Calculated properties

pyrochlore calcium pyrotantalate, uniaxial ε_[110] = +1%, ε_⊥ = 0
functional: MVS
calculated VBM–CBM gap: 3.01 eV

Cd2MgSe3 (space group Immm, No. 71), in the Ca2MgSe3 lattice
functional: SCAN+rVV10
calculated VBM–CBM gap: 0.27 eV